Zr adatom on free-standing 1L 1H-MoSe2 with a MoSe6 nanopore (one Mo and all six Se bonded to it absent), as adsorbed; r²SCAN+rVV10; Bader charge of Zr 1.71 e; Hirshfeld moment of Zr 0.01 μB; net spin moment 2 μB; shortest Zr-Se distance 2.73 Å; shortest Zr-Mo distance 3.21 Å
β-phase Si3N4(0001) with F and NH densities of 6.0 and 6.0 per nm², Zr atom (bonded to 4 Cl, and to F of the surface) of intact adsorbed ZrCl4, at a coverage of 0.67/nm²; r²SCAN on r²SCAN+rVV10 geometries; Bader charge of Zr (ground state) 2.37 e
Zr-for-Ta substitution in amorphous Ta4N, unweighted average over sites; r2SCAN (remark: a learned potential made the glass); Bader charge of Zr 1.15 e; Bader volume of Zr 14.3 Å³; magnetic moment of Zr 0 μB; distance from Zr to its nearest atom 2.19 Å
amorphous Al2O3 with 7.2 OH per nm², Zr atom (bonded to 4 N, and to O of the surface) of intact adsorbed Zr(NEtMe)4, coverage 0.45 per nm²; r²SCAN on r²SCAN+rVV10 geometries (remark: one small patch, and a learned potential made the glass; the surface is metastable, as it has a lower form; at best metastable, as a reacted form is lower; a bond of the surface opens); Bader charge of Zr (ground state) 2.37 e; Bader charge of Zr (with the core hole, counting its charge) 2.27 e; adsorbate's gain of Bader electrons with the core hole (which overstates the charge transfer) 0.12